Relaxed structures from a DFT study of Ir on Bi's site in BiSbTe3 (P2/m)

They can include metastable forms and reference structures, such as a clean host or a free molecule. Learned potentials proposed many of the starting structures, and made any amorphous part.

A periodic cell (Bi9IrSb10Te30), relaxed in r2SCAN+rVV10 with forces of up to 0.17 eV/Å left:
50
Lattice="-7.5259 8.6777 0.0044 5.0161 4.3389 10.3884 2.5098 8.6777 -10.3928" pbc="T T T"
Sb 1.315 10.827 -8.423
Bi -2.485 13.039 -8.363
Te -3.614 15.515 -6.99
Te 0.113 8.668 -6.71
Te 0.129 13.005 -6.683
Te -1.204 6.507 -3.759
Te -1.204 10.856 -3.761
Te 2.443 8.677 -3.699
Te 2.484 12.977 -3.7
Te -5.078 13.072 -3.682
Te -1.211 15.154 -3.71
Sb 1.247 6.504 -1.982
Bi -2.502 8.672 -2.023
Sb 1.247 10.798 -1.976
Sb -6.298 10.859 -1.987
Bi -2.48 13.022 -2.033
Bi 5.004 12.964 -2.023
Bi -2.502 17.333 -1.981
Sb 1.27 15.157 -1.914
Te -0.013 4.333 -0.032
Te 0.009 8.688 0.011
Te 3.739 10.852 0.009
Te 0.006 13.012 0.011
Te -3.751 15.188 0.015
Te 3.765 15.168 -0.013
Te 0.025 17.332 0.003
Te -3.89 6.736 0.176
Te -7.282 8.683 0.163
Te -3.902 10.63 0.179
Ir -5.019 8.678 1.753
Bi 2.49 4.344 2.011
Sb -1.296 6.499 1.982
Sb -1.291 10.846 1.976
Sb 6.309 10.891 1.97
Sb -1.238 15.201 2.037
Bi 2.477 8.674 2.096
Bi 2.472 13.031 2.076
Te 1.411 1.853 3.409
Te -2.846 8.663 3.36
Te 5.145 8.686 3.715
Te -2.449 12.996 3.698
Te 1.151 6.502 3.8
Te 1.162 10.821 3.799
Te 1.202 15.225 3.803
Te 3.775 6.517 6.633
Te -0.133 8.676 6.704
Te -3.683 10.82 6.658
Te -0.099 13.027 6.712
Bi 2.509 8.657 8.313
Sb -1.267 10.841 8.419

A periodic cell (Bi19IrSb20Te60), relaxed in r2SCAN+rVV10:
100
Lattice="10.0357 4.3389 -10.3972 -2.5098 13.0166 10.3928 12.5419 4.3389 10.384" pbc="T T T"
Te 11.437 6.172 -7.022
Te 7.624 4.336 -6.732
Te 13.878 6.512 -3.765
Te 9.983 4.343 -3.704
Te 6.324 6.473 -3.747
Te 9.984 8.625 -3.712
Bi 5.039 4.347 -2.059
Sb 8.787 6.489 -1.979
Sb 16.295 6.499 -1.985
Bi 12.553 8.662 -2.033
Sb 8.771 10.834 -2.017
Te 7.518 13.003 -0.052
Te 7.512 4.342 -0.013
Te 3.771 6.505 -0.017
Te 11.279 6.508 0.002
Te 7.531 8.681 -0.016
Te 15.057 8.688 -0.004
Te 11.299 10.855 -0.037
Te 3.631 1.952 0.164
Te 11.156 15.425 0.154
Te 7.77 17.36 0.15
Ir 10.015 17.362 1.707
Sb 21.381 10.821 1.945
Sb 6.328 15.222 1.944
Bi 2.506 4.328 1.995
Bi 9.991 4.315 2.042
Sb 6.283 6.512 1.99
Sb 13.815 6.51 1.992
Bi 2.492 8.661 2.036
Bi 10.016 8.702 2.025
Bi 17.559 8.68 2.015
Sb 6.29 10.863 2.001
Sb 13.812 10.857 1.983
Bi 10.033 13.034 1.969
Bi 17.551 13.043 2.045
Sb 13.753 15.211 1.951
Te 12.176 17.362 3.312
Te 8.932 15.526 3.361
Te 5.078 4.336 3.672
Te 8.712 6.525 3.749
Te 16.246 6.516 3.743
Te 5.087 8.691 3.687
Te 12.612 8.698 3.677
Te 16.235 10.854 3.742
Te 5.135 13.044 3.693
Te 12.594 13.044 3.654
Te 20.17 13.001 3.694
Te 1.175 6.482 3.769
Te 8.709 10.898 3.755
Te 16.191 15.224 3.757
Te 3.822 6.53 6.649
Te 11.359 6.508 6.638
Te 3.835 10.858 6.623
Te 11.36 10.861 6.625
Te 3.837 15.191 6.626
Te 11.359 15.195 6.625
Te 18.878 15.168 6.603
Te 7.482 4.348 6.717
Te -0.063 8.684 6.698
Te 7.455 8.683 6.695
Te 14.985 8.673 6.696
Te 14.98 13.017 6.685
Te 7.486 13.058 6.675
Te 14.936 17.352 6.67
Bi 10.021 4.348 8.335
Bi 2.539 8.673 8.32
Bi 2.519 13.025 8.346
Bi 17.557 17.346 8.321
Sb 13.783 6.515 8.387
Bi 10.043 8.705 8.352
Sb -1.266 10.851 8.396
Sb 6.275 10.871 8.377
Sb 13.782 10.859 8.392
Bi 10.051 13.036 8.354
Bi 17.564 13.025 8.358
Sb 6.274 15.2 8.387
Sb 13.775 15.185 8.383
Bi 10.054 17.363 8.352
Sb 6.278 6.548 8.459
Te 8.77 6.525 10.375
Te 5.028 8.7 10.369
Te 12.54 8.685 10.369
Te 8.777 10.857 10.384
Te 5.018 13.028 10.368
Te 12.544 13.013 10.39
Te 8.779 15.194 10.388
Te 16.303 15.183 10.379
Te 12.555 17.361 10.392
Te 16.306 19.529 10.356
Sb 3.717 15.174 12.336
Sb 11.3 10.84 12.401
Bi 7.487 13.022 12.428
Sb 11.298 15.183 12.386
Bi 15.07 17.362 12.421
Te 10.094 13.022 14.081
Te 13.736 15.192 14.135
Te 10.093 17.36 14.071
Te 6.153 15.16 14.156
Te 8.844 15.199 17.025
Te 12.47 17.359 17.076

A periodic cell (Bi9IrSb10Te30), relaxed in HSE06 with forces of up to 0.14 eV/Å left:
50
Lattice="-7.5259 8.6777 0.0044 5.0161 4.3389 10.3884 2.5098 8.6777 -10.3928" pbc="T T T"
Sb 1.324 10.832 -8.434
Bi -2.482 13.051 -8.376
Te -3.607 15.543 -7.053
Te 0.127 8.665 -6.75
Te 0.132 13.015 -6.717
Te -1.202 6.499 -3.718
Te 2.426 8.672 -3.654
Te -1.198 10.853 -3.717
Te 2.484 12.993 -3.653
Te -1.204 15.137 -3.651
Te -5.096 13.048 -3.637
Sb 1.25 6.494 -1.98
Bi -2.502 8.669 -2.011
Sb -6.3 10.848 -1.97
Sb 1.249 10.797 -1.967
Bi -2.482 13.019 -2.024
Bi 4.992 12.963 -2.012
Bi -2.508 17.327 -1.967
Sb 1.276 15.162 -1.894
Te -0.012 4.335 -0.032
Te 0.008 8.693 0.008
Te 3.745 10.852 0
Te 0.009 13.012 0.006
Te -3.753 15.185 0.013
Te 3.757 15.169 -0.015
Te 0.03 17.326 -0.004
Te -3.898 6.746 0.185
Te -7.269 8.69 0.18
Te -3.909 10.622 0.188
Ir -5.013 8.68 1.713
Bi 2.485 4.337 2.001
Sb -1.311 6.511 1.979
Sb -1.3 10.845 1.975
Sb 6.32 10.899 1.969
Sb -1.24 15.205 2.032
Bi 2.475 8.676 2.081
Bi 2.472 13.033 2.055
Te 1.408 1.825 3.341
Te -2.866 8.673 3.306
Te 5.153 8.686 3.677
Te -2.451 12.997 3.662
Te 1.142 6.507 3.758
Te 1.159 10.824 3.759
Te 1.197 15.221 3.759
Te 3.779 6.523 6.682
Te -3.669 10.823 6.707
Te -0.101 13.028 6.742
Te -0.116 8.679 6.754
Bi 2.518 8.647 8.33
Sb -1.26 10.839 8.419

A periodic cell (Bi9IrSb10Te30), relaxed in DD-RSH-CAM with forces of up to 0.12 eV/Å left:
50
Lattice="-7.5259 8.6777 0.0044 5.0161 4.3389 10.3884 2.5098 8.6777 -10.3928" pbc="T T T"
Sb 1.321 10.832 -8.428
Bi -2.48 13.049 -8.362
Te -3.603 15.548 -7.03
Te 0.128 8.664 -6.724
Te 0.135 13.01 -6.689
Te -1.205 6.503 -3.749
Te 2.427 8.676 -3.679
Te -1.203 10.853 -3.748
Te 2.481 12.994 -3.679
Te -5.1 13.053 -3.663
Te -1.204 15.14 -3.681
Sb 1.249 6.498 -1.985
Bi -2.505 8.671 -2.022
Sb 1.247 10.802 -1.977
Sb -6.304 10.851 -1.979
Bi -2.488 13.016 -2.035
Bi 5.002 12.966 -2.022
Bi -2.506 17.329 -1.982
Sb 1.273 15.162 -1.906
Te -0.013 4.337 -0.032
Te 0.007 8.691 0.009
Te 3.745 10.854 0.003
Te 0.006 13.01 0.008
Te -3.752 15.184 0.014
Te 3.762 15.171 -0.013
Te 0.03 17.328 -0.001
Te -3.898 6.743 0.184
Te -7.272 8.688 0.179
Te -3.907 10.624 0.19
Ir -5.012 8.679 1.724
Bi 2.488 4.337 2.012
Sb -1.308 6.508 1.986
Sb -1.296 10.844 1.982
Sb 6.317 10.895 1.973
Sb -1.239 15.202 2.037
Bi 2.478 8.675 2.094
Bi 2.477 13.032 2.069
Te -2.87 8.671 3.323
Te 1.415 1.821 3.367
Te 5.154 8.685 3.704
Te -2.449 12.994 3.688
Te 1.144 6.503 3.792
Te 1.164 10.822 3.791
Te 1.2 15.22 3.792
Te 3.775 6.523 6.648
Te -0.121 8.677 6.728
Te -3.669 10.821 6.677
Te -0.104 13.031 6.718
Bi 2.512 8.653 8.319
Sb -1.26 10.841 8.417
